Computed values

HSE06 ΔSCF on r2SCAN+rVV10 geometries gives a Cl atom (bonded to Al; one of 2 alike) of intact adsorbed AlCl3 on bare Ge(100), with buckled dimers (p(2×2)) (coverage 0.78 per nm²) (remark: not checked against measurements) a core-level Cl 2p3/2 binding-energy shift (relative to Cl bonded to Al in gaseous AlCl3) of -2.88 eV.

r2SCAN-D4//ωB97X-D3(BJ) gives gaseous BMe2(OPh) (name: dimethyl(phenoxy)borane) (remark: not checked against measurements) a vertical ionization energy of 8.56 eV and an adiabatic ionization energy of 8.08 eV.

ωB97M-V/SMD//B3LYP-D4 predicts that the reaction Ge(OH)$_{3}$-OH + F⁻ (Ge–O cleavage, aq) (plus 3 explicit H2O, etchant conc. 1 M, proceeding associatively) (remark: this method missed its lab check) has a log10 of the Eyring rate per bond in s⁻¹ (25 °C, 1 mol/L of etchant) of 0.4 and a log10 of the second-order Eyring rate constant per bond in L mol⁻¹ s⁻¹ (25 °C, dilute limit) of 0.4.

binary-encounter-Bethe (BEB) theory on G0W0 levels//ωB97X-D3(BJ) predicts that gaseous MgMe(OH) (name: hydroxo(methyl)magnesium) (remark: this method missed its lab check) has a peak total electron-impact ionization cross section of 8.43 Å².

r²SCAN gives vacancy-assisted diffusion of substitutional platinum on titanium sites in hexagonal close-packed Ti (path: the lowest for long-range travel within one plane) (remark: a rival form or path lies close; the same calculation in PBEsol missed its lab check) a lowest principal value of the saddle's elastic dipole less the ground state's orientation average (positive if it expands the crystal) of -2.8 eV, a middle principal value of the saddle's elastic dipole less the ground state's orientation average (positive if it expands the crystal) of -2.1 eV and a highest principal value of the saddle's elastic dipole less the ground state's orientation average (positive if it expands the crystal) of 4.8 eV.

ωB97X-D3(BJ) predicts that the gas-phase abstraction pathway from SiH$_{3}$N(CH$_{3}$)$_{2}$ + F to SiH$_{2}$N(CH$_{3}$)$_{2}$ + HF has a reaction entropy at 298 K and 1 bar of 15.4 J/(mol K) and a zero-point contribution to the reaction enthalpy of -0.6 kJ/mol.

rev-vdW-DF2//r2SCAN+rVV10 predicts that the reaction 1/2 Cl2(g) → Cl(surface) on Cl/Ta(110) with 19.6 Cl atoms nm⁻² adsorbed on the originally clean surface (0.92 nm² surface cell) (remark: r2SCAN+rVV10 missed its lab check; a rebuilt layer, which a real surface needn't reach) has a mean reaction energy (from zero up to this coverage) of -2.10 eV and a mean reaction energy (from 13.0 per nm² up to this coverage) of -1.09 eV.

PBEsol on r2SCAN geometries predicts that Au on W's site in amorphous W50Si20N30 (mean over sites) (remark: not checked against measurements; a learned potential made the glass; only 2 sites gave a value; sites were chosen for an easy hop of the host's atom) has a barrier to hop into a neighbouring W vacancy of 0.29 eV.

harmonic transition-state theory on optB88-vdW//rev-vdW-DF2 gives the reaction Ru(tmm)(CO)3* → Ru(tmm)(CO)2* + CO* on Ru(10-15) precovered with 8.9 CO per nm² (1.69 nm² cell, tmm: trimethylenemethane) (remark: the same calculation in rev-vdW-DF2 missed its lab check on clean surfaces' barriers; an adsorbed state may be short-lived; may be too fast, as any rise to the separated fragments isn't counted) a log10 of the forward rate constant in s⁻¹ (200 °C) of 11.7, a log10 of the forward rate constant in s⁻¹ (300 °C) of 11.8 and a log10 of the forward rate constant in s⁻¹ (400 °C) of 11.9.

PBEsol on HSE06 geometries predicts that the $\mathrm{C_{O}}$–$\mathrm{Ge_{Zr}}$ complex in m-ZrO$_{2}$ (charge +1, spin 1/2, on the O site with 4 Zr at a mean 2.21 Å, about C1 symmetry, nucleus: Zr with 7 O at 2.01 to 2.43 Å, 3.39 Å from the atom with the most spin) (remark: this charge is never the stable one; the isotropic part is numerically unsure by about 3 MHz; the isotropic part lacks core polarization) has an isotropic ⁹¹Zr hyperfine coupling a of -6.41 MHz.

r2SCAN+rVV10 gives the band of the O-H stretch of weakly hydrogen-bonded OH bonded to Si (the lower in wavenumber of 2 such; 3 modes per cell) at the reacting site before the step O-SiMe3* + BCl3 → O-BCl2* + SiMe3Cl (earlier: SiMe3(NMe2) binds at O-H and loses NMe2 as HNMe2) on α-cristobalite SiO2(101) with 4.9 single silanols per nm² (1.6 nm² cell) (remark: not checked against measurements) an infrared intensity (per cell, field normal to the surface) of 48 km/mol.

PBE0-D3(BJ)/SMD//B3LYP-D4 predicts that the reaction in water of the H$_{2}$PO$_{4}$⁻ anion with the silicon nitride model compound Si(NHSiH$_{3}$)(NH$_{2}$)$_{2}$-NH$_{2}$ to break the Si–N bond (with 3 extra explicit water molecules and 1 M etchant, via an associative route other than the lowest route identified) (remark: this method missed its lab check; ωB97M-V's Si-N barriers are far below those from measured etch rates) has a Gibbs energy barrier at 25 °C (largest rise from the reactants or any minimum reached first) of 29.2 kJ/mol.

HSE06 (partly with r2SCAN force constants) + T-matrix and Boltzmann transport gives the point defect $\mathrm{Ir_{In}}$ in ZnInGaO$_{4}$ (R3m) (ordered host, 1×10²⁰ defects per cm³ in charge state 0) (remark: the same calculation in r2SCAN missed its lab check; the real, disordered material conducts heat much less well) a mean phonon-defect scattering rate from the force-constant change alone (0.5 THz) of 0.0039 ns⁻¹, a mean phonon-defect scattering rate from the force-constant change alone (1 THz) of 0.057 ns⁻¹, a mean phonon-defect scattering rate from the force-constant change alone (1.5 THz) of 0.28 ns⁻¹, a mean phonon-defect scattering rate from the force-constant change alone (2 THz) of 0.88 ns⁻¹, a mean phonon-defect scattering rate from the force-constant change alone (3 THz) of 32 ns⁻¹ and a mean phonon-defect scattering rate from the force-constant change alone (4 THz) of 27 ns⁻¹.

HSE06 ΔSCF on r2SCAN+rVV10 geometries predicts that a surface Si atom (bonded to H and 2 Si, and to C of the adsorbate; 1.6 Å below the adsorbate-free surface's top heavy atom) beside reacted C2H4 (inserted into a surface Si-Si bond) on Si(100)-(2×1), with one NH2 and one H on each dimer, and every NH2 on the same side of the row (coverage 0.85 per nm²) (remark: other products may be lower) has a core-level Si 2p3/2 binding energy (from the vacuum level of the adsorbate-free surface, calibrated to one measured line) of 103.84 eV and a core-level Si 2p3/2 binding-energy shift (relative to the substrate's own line) of 0.48 eV.

r2SCAN+rVV10 gives a shorted capacitor of polar (Pca21) Hf0.5Zr0.5O2 (001) between Ta-ended TaN(111) electrodes (8 cation planes thick, ordered alloy, rock-salt TaN strained to fit the film, abrupt single-domain model, polarization counted from cubic fluorite, with 1/2 O added for each outermost cation at its top interface, polarized toward the top interface, at the interface that the polarization points away from) (remark: not checked against measurements; an electrode reconstructed) a distance from the film's outermost cations to the electrode's first plane of 2.81 Å, a buckling of the electrode's first plane of 0.12 Å, a Bader charge of the nearer half of the electrode of 4.99 e/nm², a mean Bader charge of the film's outermost O of -1.35 e and a greatest height of the film's O beyond its outermost cations of 1.58 Å.

r2SCAN with semicore states predicts that an O atom (bonded to 2 In and 1 Ga at 1.77 to 2.11 Å) in amorphous In-Ga oxide (In:Ga = 1:2) (defect-free, quenched sample 7) (remark: such values missed their lab check; a learned potential made the glass; the sign means little, as η is near 1) has a quadrupole coupling C_Q of ¹⁷O of -4.23 MHz.

HSE06 predicts that Rh on Sn's site in rutile SnO2 (P42/mnm) (charge +1, spin 1, about D2h symmetry, nucleus: O with 1 Rh at 1.95 Å and 2 Sn at 2.14 Å, 1.95 Å from the atom with the most spin, mean of 2 alike) has a principal ¹⁷O hyperfine value (smallest in size) of 0.24 MHz, a principal ¹⁷O hyperfine value (middle in size) of 7.70 MHz, a principal ¹⁷O hyperfine value (largest in size) of -23.2 MHz and a core-polarization part of the isotropic ¹⁷O hyperfine coupling of 9.57 MHz.

PBEsol on HSE06 geometries predicts that Y on Al's site next to a vacancy of N in wurtzite AlN (P63mc) (charge -1, spin 1, about Cs symmetry, nucleus: Al with 4 N at 1.86 to 1.90 Å, 5.32 Å from the atom with the most spin, mean of 2 alike) (remark: the ground state is unsure) has a quadrupole coupling eQVzz/h of ²⁷Al of 2.20 MHz and a net spin on the atom (in its Voronoi cell) of 0.012 electrons.

ωB97M-V/C-PCM//B3LYP-D4 gives the aqueous cleavage of the W-O bond of WO2(OH)-OWO2OH (a cluster model of WO3) by HF (1 further explicit water, etchant at 1 mol/L, a path on which the metal first binds the new group) (remark: this method missed its lab check; includes the metal's uptake of water; the metal may hold too few waters; forms with a further bridge, which can be much lower, were left out) a Gibbs energy of the reactant complex relative to the separated reactants (25 °C) of 26.6 kJ/mol, a Gibbs energy of the first transition state relative to the separated reactants (W-F forms and H transfer, 25 °C) of 0.8 kJ/mol, a Gibbs energy of the intermediate relative to the separated reactants (with the bond whole and a new group other than water on the metal, 25 °C) of -46.9 kJ/mol and a Gibbs energy of the product complex relative to the separated reactants (25 °C) of -1.4 kJ/mol.

HSE06 on r2SCAN geometries predicts that an O atom (bonded to 1 Ga and 3 Zn; to 2 Ga and 2 Zn without the defect; 2.85 Å from the defect) at an O vacancy (charge +2; the missing O was bonded to 3 Zn; nearest metals Zn at 2.1 Å, Zn at 2.7 Å, Zn at 2.7 Å, Ga at 3.2 Å and Zn at 3.3 Å) in non-crystalline Ga-Zn oxide of metal composition Ga:Zn = 1:2 (remark: such values missed their lab check; a learned potential made the glass; includes a lasting rearrangement of the glass) has a quadrupole coupling C_Q of ¹⁷O of 2.25 MHz.

PBEsol ΔSCF on r2SCAN+rVV10 geometries predicts that an O atom (in C4H9O; bonded to C, and to 2 Zn of the surface) of the adsorbed product of the step OH* + tBuOH → OtBu* + H2O on (0001)-oriented wurtzite-phase ZnO, surface-hydroxylated to 5.6 bridging OH groups/nm² (0.92 nm⁻² coverage) (remark: the slab has an unscreened polarization field; the slab's own field lowers the top's lines by roughly 0.2 eV against the substrate's; the product may have lower forms) has a core-level O 1s binding energy (from the vacuum level of the adsorbate-free surface, calibrated to one measured line) of 534.13 eV and a core-level O 1s binding-energy shift (relative to the substrate's own line) of 0.61 eV.

r²SCAN gives In on Si's site in Mo3Si (Pm-3n) (rich limits set by the pure elements or spontaneous vacancies, ignoring other compounds) (remark: not checked against measurements) a solution energy (Mo-rich, In from bulk In) of 0.78 eV and a solution energy (Si-rich, In from bulk In) of 2.11 eV.

PBEsol on r2SCAN geometries gives molybdenum hopping between interstitial positions in NbB$_{2}$ (P6/mmm) (remark: not checked against measurements) a migration barrier (within the (001) plane) of 2.10 eV, a migration barrier (in all three dimensions) of 2.37 eV, a solution energy at the highest saddle (against bulk Mo) of 11.97 eV, an energy of the true interstitial above the lowest form, where it takes a host atom's site of 1.69 eV and a migration barrier as a true interstitial, never resting on a host atom's site of 0.41 eV.

PBEsol gives S diffusion along the coincidence interface of Ir(111) with bcc Ta(110) (6:5 coincidence cell, rotation angle 19.5°, Ta strained by 0.8% and -1.3%) (remark: the same calculation in r2SCAN missed its lab check; an idealized interface; metastable, as the host can rebuild around the defect; may depend on the cell's width; the defect probably lies lower away from the interface) an activation energy in the easiest direction minus the bulk's of -2.45 eV and an activation energy in the easiest direction minus the bulk's, plus the segregation energy of -4.00 eV.

r2SCAN+rVV10 gives the point defect $\mathrm{Sr_{Ge}}$ in cristobalite-like GeSe$_{2}$ (I$\bar{4}$2d) a distance from the Sr atom to its nearest neighbour, Se (charge +2) of 2.91 Å, a displacement of the Sr atom from the lattice site (charge +2) of 2.10 Å, a distance from the Sr atom to its nearest neighbour, Se (charge +1) of 2.87 Å, a displacement of the Sr atom from the lattice site (charge +1) of 2.65 Å, a distance from the Sr atom to its nearest neighbour, Se (charge 0) of 2.85 Å and a displacement of the Sr atom from the lattice site (charge 0) of 2.56 Å.

LAK on r2SCAN geometries gives an O atom (bonded to 4 In; 2.68 Å from the defect) at an O vacancy (charge +2; the missing O was bonded to 4 In; nearest metals In at 2.3 Å, In at 2.5 Å, In at 2.5 Å, In at 2.7 Å and In at 3.7 Å) in amorphous In2O3 (remark: such values missed their lab check; a learned potential made the glass) a quadrupole coupling C_Q of ¹⁷O of 2.81 MHz.

r²SCAN predicts that a Zn atom (bonded to 4 O; 2.63 Å from the defect) at interstitial H (charge +1; as a hydroxyl; nearest metals Zn at 2.2 Å, Zn at 2.4 Å, In at 2.6 Å, Zn at 2.6 Å and Ga at 2.9 Å) in a-InGaZnO (In:Ga:Zn = 1:3:2) (remark: such values missed their lab check; a learned potential made the glass) has a quadrupole coupling C_Q of ⁶⁷Zn of 35.5 MHz and a field-gradient asymmetry η of 0.07.

r²SCAN gives an O atom (bonded to 3 In and 1 Zn; 3.73 Å from the defect) at an O vacancy with one H 3.5 Å away (charge -1; as H on metal; the missing O was bonded to 3 In and 1 Zn; the metals nearest to the vacant site are In at 1.9 Å, In at 2.2 Å, In at 2.2 Å, In at 2.4 Å and Zn at 2.9 Å) in amorphous In-Ga-Zn oxide (In:Ga:Zn = 4:2:3) (remark: such values missed their lab check; a learned potential made the glass; it may ionize in a larger cell; metals trap two of the electrons, and in HSE06 such forms are almost never as stable as charge +1) a quadrupole coupling C_Q of ¹⁷O of -1.71 MHz and a field-gradient asymmetry η of 0.52.

B3LYP-D4/C-PCM predicts that the first intermediate in the aqueous cleavage of the Si-O bond of Si(C(CH3)3)(OH)2-OSiH3 (a cluster model of a low-k film or a silane's monolayer) by HF (3 further explicit waters, etchant at 1 mol/L, associative path; at this point: adduct) has a Si-O distance (bond to the leaving group) of 1.814 Å, a Si-F distance (new bond) of 1.767 Å and an angle between the new bond and the bond to the leaving group of 169 degrees.

optB86b-vdW predicts that a bilayer of PtSSe (Se-Pt-S from the bottom) on H-MoTe2 in AbA AbC stacking (atomic planes listed from the bottom, A/B/C for anions, layers strained to share one in-plane unit cell) (remark: not checked against measurements; sensitive to the choice of valence shells) has an energy relative to AbA BcA stacking of 93.15 meV per unit cell and an interlayer spacing between the facing atomic planes of 3.961 Å.

optB88-vdW//rev-vdW-DF2 gives the reaction Ti(C6H6)2(NH3)* → Ti(C6H6)(NH3)* + C6H6* on N/Ti-terminated TiN(100) (remark: the same calculation in rev-vdW-DF2 missed its lab check; the path may rise further; only an estimate, as no saddle converged) an activation barrier from the adsorbed reactant of 0.83 eV.

rev-vdW-DF2//r2SCAN+rVV10 predicts that the etch step *Zn + *SH + HI(g) → *Zn-I + H2S(g) (HI turning SH into H2S) on zinc-blende ZnS(110), with one H2S for each top Zn, a third of them split into SH and H (1.22 nm² cell) (remark: not checked against measurements; a higher saddle may lie on the way; no saddle was found) has an activation barrier (from the start of the path) of 0.36 eV.